SrInAlGe₂ (11-20) [P3m1], 4.4 Å film | PBEsol+D3 | conduction band minimum below the vacuum level: 3.6 eV